First-principles data

O vacancy with 2 N in place of 2 O beside it near the interface of monoclinic HfO2(001) on amorphous SiO2, z = 0.2 Å into m-HfO2, with z = 0 at interface 1 | HSE06 (remark: one site in one model; involves a charge at which two N have bonded as N2 or its anion; the defect moves or rebonds away from this site; includes a wider rearrangement of the stack; this method missed its lab check) | defect level (+2/0) measured from the valence band edge of monoclinic HfO2: 2.69 eV